According to r2SCAN meta-GGA, Ag substituting for Pd in Sr2Pd2In in C2/c (25% Ag) has a density of states within about 0.4 eV of the Fermi level of 0.481 states/eV per atom. At the GGA-PBEsol level, substitutional Fe on the Ru site in Ru₂NiAl₃ in Cmmm (Fe doping level: 12.5%) (remark: doubtful) shows a density of states within about 0.4 eV of the Fermi level of 0.365 states/eV per atom.